Computed values

Within HSE06, an Y vacancy defect (Vac_Y) in cubic yttrium oxide [Ia-3, No. 206] (6-fold O-coordinated Y site, mean distance 2.28 Å, total magnetic moment 0 μB for q = -1 and 1 μB for q = -2, metastable configuration for q = -2) (remark: one charge is never the lowest (negative U); a lower electronic state was found; one vibration describes it poorly; such values missed their lab check) is found to have a Huang–Rhys factor in charge state -1, starting from the geometry of charge state -2 of 24, an effective phonon energy at charge -1, -1/-2 configuration coordinate of 111 meV and an effective phonon energy at charge -2, -1/-2 configuration coordinate of 40 meV.
An O atom (bonded to 3 In and 1 Zn; to 4 In without the defect; 2.79 Å from the defect) at an O vacancy holding one H (charge -1; as H on metal; the missing O was bonded to 4 In; nearest metals In at 1.9 Å, In at 2.0 Å, In at 2.3 Å, In at 2.9 Å and Zn at 3.7 Å) in amorphous InZnO_x (In/Zn = 5/1) was studied in LAK on r2SCAN geometries (remark: such values missed their lab check; a learned potential made the glass; it may ionize in a larger cell; metals trap two of the electrons, and in HSE06 such forms are almost never as stable as charge +1), where its C_Q (e²qQ/h) of ¹⁷O equals 2.37 MHz.
Within LAK on r2SCAN geometries, ZnSe (F-43m) with As on 3.12% of the Se sites (6.9×10²⁰ cm⁻³) (periodic array of neutral dopants, at the undoped r2SCAN lattice, no spin-orbit coupling) (remark: not checked against measurements) is found to have an atom-projected weight of As at the conduction band edge EC of 1.3 % and an Ec(minority spin) − Ec(majority spin) of 0.005 eV.
A Zn atom (bonded to 4 O; 3.54 Å from the defect) at an O vacancy holding one H (charge +1; as H on metal; the missing O was bonded to 1 In and 3 Zn; nearest metals Zn at 2.0 Å, Zn at 2.1 Å, In at 2.4 Å, Zn at 2.8 Å and Zn at 3.4 Å) in amorphous InZnO_x (In/Zn = 1/3) was studied in HSE06 on r2SCAN geometries (remark: such values missed their lab check; a learned potential made the glass), where its ⁶⁷Zn C_Q equals 23.2 MHz.
Within harmonic transition-state theory on RPBE//rev-vdW-DF2, N2H4* → 2 NH2* on Cl-precovered Ir(111) (7.8 Cl/nm²) (1.03 nm² surface supercell) (remark: the search may have missed a lower arrangement of the layer; any barrier to entering the layer is left out; the saddle is mainly another motion than the bond's breaking) is found to have a log10 γ (reaction probability per gas-phase collision with the surface, no blocking by the layer, 300 °C) of -5.4.
A Ru substitutional on Zr (Ru_Zr) in monoclinic zirconia (charge 0, spin 1, about C1 symmetry, nucleus: Zr with 7 O at 2.05 to 2.26 Å, 3.17 Å from the atom with the most spin) was studied in DD-PBE0 on HSE06 geometries, where its N↑ − N↓ in the atom's Voronoi cell equals 0.002 electrons.
Within r²SCAN, an N dangling bond (backed by two Si and one Ga) with added F near the interface of Si3N4 on the polar faces of GaN (1.3 Å into the amorphous Si3N4 from interface 1, the Ga face, (0001), of GaN against Si3N4) (remark: one site in one model; the site was built around H, so may be tight; a lower structure may be missing; the passivant doesn't stay bonded at the defect; the defect moves or rebonds away from this site; not checked against measurements) is found to have an Eb,F (positive if bound) w.r.t. interstitial F 4.7 Å into amorphous Si3N4 at EF = EV(GaN) of -0.24 eV, an energy gained by binding F, relative to interstitial F 4.7 Å into a-Si3N4, for EF at the centre of the GaN gap of -0.28 eV and an Eb (>0 bound) vs. interstitial F at 4.7 Å in a-Si3N4, EF = E_CBM(GaN) of -0.28 eV.
An Au interstitial defect (Au_i) in Al7N8Sc [Cm, No. 8] (alloy with an ordered atomic arrangement) was studied in r²SCAN (remark: the spin is unsure; a lower state may be missing), where its number of unpaired electrons in the +3 charge state equals 0.0, its number of unpaired electrons in the +1 charge state equals 0.0, its number of unpaired electrons in the -1 charge state equals 0.0, its number of unpaired electrons in the -2 charge state equals 1 and its local magnetic moment on the Au atom in charge state -2, within its PAW sphere equals 0.09 Bohr magnetons.
An O atom (bonded to 1 H at 0.97 Å, 1 Si at 1.70 Å and 1 In at 2.23 Å; bonded to the added H; 0.6 Å into the amorphous SiO2 from the interface) at N on O's site with added H (charge +6; 0.2 Å into the amorphous InGaZnO4 from the interface) in a stack of amorphous SiO2 on amorphous InGaZnO4 (model 2) was studied in HSE06 ΔSCF (remark: atoms' shifts narrowly missed their lab check; one small model of the interface; includes a wider rearrangement of the stack; an unsure alignment), where its ΔBE (O 1s, same atom, with defect minus without) equals 3.51 eV.
An O atom (neighbours Zn at 1.98 Å (which has 4 O), In at 2.05 Å (6 O), In at 2.13 Å (5 O)) in amorphous indium gallium zinc oxide with an atomic ratio of In:Ga:Zn = 4:1:1 (melt-quench model no. 5, without defects, 1 eV smearing, energy calibration from the experimental ZnO peak position) was studied in LAK with a full core hole on r2SCAN geometries (remark: not checked against measurements; a learned potential made the glass), where its O K-edge absorption cross section at the 1st of 3 peaks equals 0.85 Mb, its O K-edge XAS intensity at the top of peak 2 of 3 (as a cross section) equals 0.77 Mb and its σ_peak (O K-edge XAS, peak 3 of 3) equals 0.44 Mb.
Within r²SCAN, Ti at the Σ = 9 (221)[1-10] symmetric tilt grain boundary in bcc Mo (on Mo sites, solute coverage 1.12 atoms/nm²) is found to have a shortest titanium-molybdenum distance of 2.73 angstrom, a q_Bader(Ti solute) of 1.27 e and a dilation normal to the GB plane relative to the clean GB of 0.00 angstrom.
Within HISS, an O interstitial defect paired with an O interstitial defect (O_i–O_i) in beta-silicon nitride (M_tot = 0 μ_B at q = 0, M_tot = 1 μ_B at q = -1, metastable state at q = -1) (remark: a lower electronic state was found; such barriers missed their lab check, and real ones can be far lower) is found to have a height of the crossing point above the initial-state minimum in the configuration coordinate diagram, hole capture at q = -1 of 0.30 eV and a hole capture barrier from Marcus theory (initial charge state -1) of 0.19 eV.